Relaxed structures from a DFT study of a free-standing 0.49 nm thick (0001) film of Ta2N (P-3m1); 3 atomic layers, both faces Ta-terminated and cut 1.26 Å above the next N layer

They can include metastable forms, forms that only their symmetry keeps from distorting, and reference structures, such as a clean host or a free molecule. Many lattices were held, and may come from another functional.

A film (1 N and 2 Ta atoms), relaxed in PBEsol:
3
Lattice="3.0754 0 0 1.5377 2.6633 0 0 0 17.5" pbc="T T F"
Ta 3.075 1.776 7.597
N 0 0 8.75
Ta 1.538 0.888 9.903

A film (1 N and 2 Ta atoms), relaxed in r2SCAN:
3
Lattice="3.0754 0 0 1.5377 2.6633 0 0 0 17.5" pbc="T T F"
Ta 3.075 1.776 7.573
N 0 0 8.75
Ta 1.538 0.888 9.927
